LAK ΔSCF on r²SCAN geometries run on gallium zinc oxide (amorphous, 1 Ga per 1 Zn), Ga atom (with a share of the trapped electrons; neighbours O at 1.94, 1.95 and 1.95 Å; nearest metal Zn at 2.35 Å; 2.52 Å from the defect) at interstitial H (charge -1; as a hydroxyl; nearest metals Ga at 2.5 Å, Zn at 2.6 Å, Zn at 2.7 Å, Ga at 2.7 Å and Ga at 3.6 Å) (remark: not checked against measurements; a learned potential made the glass; metals trap two of the electrons; includes a lasting rearrangement of the glass; without the cell's charged background, about 0.2 eV higher per unit of positive charge) finished: core-level Ga 2p binding-energy shift (relative to its element's mean in the defect-free film) = -0.09 eV
HSE06 ΔSCF on r²SCAN geometries run on a-In–Ga–Zn–O with cation ratio In:Ga:Zn = 1:2:1, nearest metal to an H on metal at an O vacancy holding one H (charge +1) (remark: not checked against measurements; a learned potential made the glass; without the cell's charged background, about 0.2 eV higher per unit of positive charge; some sites include a lasting rearrangement of the glass) finished: core-level Ga 2p binding-energy shift (relative to its element's mean in the defect-free film, mean over 18 sites where that is Ga) = 0.06 eV, core-level Ga 2p binding-energy shift (relative to its element's mean in the defect-free film, lowest of 18 sites where that is Ga) = -0.37 eV, core-level Ga 2p binding-energy shift (relative to its element's mean in the defect-free film, highest of 18 sites where that is Ga) = 0.40 eV, core-level Ga 2p binding-energy shift (relative to its element's mean in the defect-free film, mean over the 15 sites where it's bonded to 3 O and 1 H) = 0.07 eV, core-level Ga 2p binding-energy shift (relative to its element's mean in the defect-free film, mean over the 3 sites where it's bonded to 4 O and 1 H) = -0.01 eV, core-level Zn 2p binding-energy shift (relative to its element's mean in the defect-free film, mean over 4 sites where that is Zn) = 0.17 eV
LAK ΔSCF on r²SCAN geometries run on gallium zinc oxide (amorphous, 1 Ga per 2 Zn), Ga atom (neighbours O at 1.85, 1.87 and 1.88 Å; H at 1.64 Å; nearest metal Zn at 2.96 Å; 1.64 Å from the defect) at an O vacancy holding one H (charge +1; as H on metal; the missing O was bonded to 1 Ga and 3 Zn; nearest metals Ga at 1.8 Å, Zn at 2.0 Å, Zn at 2.3 Å, Zn at 3.1 Å and Ga at 3.4 Å) (remark: not checked against measurements; a learned potential made the glass; includes a lasting rearrangement of the glass; without the cell's charged background, about 0.2 eV higher per unit of positive charge) finished: core-level Ga 2p binding-energy shift (relative to its element's mean in the defect-free film) = 0.59 eV
r²SCAN ΔSCF run on a-In–Ga–Zn–O with cation ratio In:Ga:Zn = 2:3:1, Ga atom (neighbours O at 1.82, 1.85, 1.88 and 1.88 Å; nearest metal Ga at 3.06 Å; 2.41 Å from the defect) at interstitial H (charge +1; as a hydroxyl; nearest metals Ga at 2.4 Å, Ga at 2.6 Å, In at 2.7 Å, Ga at 2.8 Å and Ga at 3.0 Å) (remark: not checked against measurements; a learned potential made the glass; without the cell's charged background, about 0.2 eV higher per unit of positive charge) finished: core-level Ga 2p binding-energy shift (relative to its element's mean in the defect-free film) = 0.40 eV
HSE06 ΔSCF on r²SCAN geometries run on a-In–Ga–Zn–O with cation ratio In:Ga:Zn = 5:1:3, Ga atom (neighbours O at 1.79, 1.83, 1.83 and 1.87 Å; nearest metal Zn at 3.07 Å), pristine, quenched model 5 (remark: not checked against measurements; a learned potential made the glass) finished: core-level Ga 2p binding-energy shift (relative to its element's mean in the defect-free film) = -0.41 eV
r²SCAN ΔSCF run on gallium zinc oxide (amorphous, 5 Ga per 1 Zn), Ga atom (neighbours O at 1.95, 1.98, 2.07, 2.12 and 2.13 Å; H at 1.71 Å; nearest metal Ga at 2.69 Å; 1.71 Å from the defect) at an O vacancy holding two H (charge 0; as two H on metals; the missing O was bonded to 3 Ga; nearest metals Ga at 1.7 Å, Ga at 1.9 Å, Ga at 2.1 Å, Zn at 2.9 Å and Ga at 3.0 Å) (remark: not checked against measurements; a learned potential made the glass) finished: core-level Ga 2p binding-energy shift (relative to its element's mean in the defect-free film) = -0.22 eV
LAK ΔSCF on r²SCAN geometries run on gallium zinc oxide (amorphous, 1 Ga per 5 Zn), Ga atom (neighbours O at 1.84, 1.84 and 1.86 Å; H at 1.58 Å; nearest metal Zn at 2.84 Å; 1.58 Å from the defect) at an O vacancy holding two H (charge 0; as two H on metals; the missing O was bonded to 1 Ga and 3 Zn; nearest metals Zn at 1.6 Å, Ga at 2.0 Å, Zn at 2.2 Å, Zn at 2.3 Å and Ga at 3.3 Å) (remark: not checked against measurements; a learned potential made the glass) finished: core-level Ga 2p binding-energy shift (relative to its element's mean in the defect-free film) = 0.18 eV
LAK ΔSCF on r²SCAN geometries run on indium gallium oxide (amorphous, 1 In per 5 Ga), Ga atom (neighbours O at 1.90, 1.91, 1.92, 1.93 and 1.96 Å; nearest metal Ga at 2.89 Å), pristine, quenched model 8 (remark: not checked against measurements; a learned potential made the glass) finished: core-level Ga 2p binding-energy shift (relative to its element's mean in the defect-free film) = -0.25 eV
HSE06 ΔSCF on r²SCAN geometries run on a-In–Ga–Zn–O with cation ratio In:Ga:Zn = 3:2:1, Ga atom (with a share of the trapped electrons; neighbours O at 1.94, 2.00, 2.05 and 2.10 Å; nearest metal In at 2.64 Å; 1.66 Å from the defect) at an O vacancy with one H 2.9 Å away (charge -1; as H on metal; the missing O was bonded to 1 In, 1 Ga and 2 Zn; the metals nearest to the vacant site are Ga at 1.7 Å, In at 1.9 Å, Zn at 2.2 Å, Zn at 2.3 Å and In at 3.6 Å) (remark: not checked against measurements; a learned potential made the glass; it may ionize in a larger cell; metals trap two of the electrons, and in HSE06 such forms are almost never as stable as charge +1; without the cell's charged background, about 0.2 eV higher per unit of positive charge) finished: core-level Ga 2p binding-energy shift (relative to its element's mean in the defect-free film) = 0.08 eV
HSE06 ΔSCF on r²SCAN geometries run on a-In–Ga–Zn–O with cation ratio In:Ga:Zn = 3:1:2, Ga atom (with a share of the trapped electrons; neighbours O at 1.90, 1.91 and 1.92 Å; nearest metal In at 2.63 Å; 1.53 Å from the defect) at an O vacancy with one H 2.8 Å away (charge -1; as H on metal; the missing O was bonded to 1 In, 1 Ga and 2 Zn; the metals nearest to the vacant site are Ga at 1.5 Å, In at 1.8 Å, Zn at 2.7 Å, Zn at 2.9 Å and Zn at 3.0 Å) (remark: not checked against measurements; a learned potential made the glass; it may ionize in a larger cell; metals trap two of the electrons, and in HSE06 such forms are almost never as stable as charge +1; without the cell's charged background, about 0.2 eV higher per unit of positive charge) finished: core-level Ga 2p binding-energy shift (relative to its element's mean in the defect-free film) = -0.71 eV
r²SCAN ΔSCF run on glassy Ga2O3, nearest metal to an H on metal at an O vacancy holding one H (charge -1; with two electrons trapped on metals) (remark: not checked against measurements; a learned potential made the glass; without the cell's charged background, about 0.2 eV higher per unit of positive charge; some sites aren't minima in HSE06; some sites include a lasting rearrangement of the glass) finished: core-level Ga 2p binding-energy shift (relative to its element's mean in the defect-free film, mean over 24 sites where that is Ga) = -0.27 eV, core-level Ga 2p binding-energy shift (relative to its element's mean in the defect-free film, lowest of 24 sites where that is Ga) = -0.81 eV, core-level Ga 2p binding-energy shift (relative to its element's mean in the defect-free film, highest of 24 sites where that is Ga) = 0.39 eV, core-level Ga 2p binding-energy shift (relative to its element's mean in the defect-free film, mean over the 7 sites where it's bonded to 3 O and 1 H) = -0.24 eV, core-level Ga 2p binding-energy shift (relative to its element's mean in the defect-free film, mean over the 16 sites where it's bonded to 4 O and 1 H) = -0.27 eV
HSE06 ΔSCF on r²SCAN geometries run on indium gallium oxide (amorphous, 2 In per 1 Ga), metal with a share of the trapped electrons at interstitial H (charge -1; with two electrons trapped on metals) (remark: not checked against measurements; a learned potential made the glass; without the cell's charged background, about 0.2 eV higher per unit of positive charge; most sites may ionize in a larger cell; some sites aren't minima in HSE06; most sites include a lasting rearrangement of the glass; most sites are probably less stable than at charge +1) finished: core-level Ga 2p binding-energy shift (relative to its element's mean in the defect-free film, mean over 10 sites where that is Ga) = -0.55 eV, core-level Ga 2p binding-energy shift (relative to its element's mean in the defect-free film, lowest of 10 sites where that is Ga) = -0.91 eV, core-level Ga 2p binding-energy shift (relative to its element's mean in the defect-free film, highest of 10 sites where that is Ga) = -0.18 eV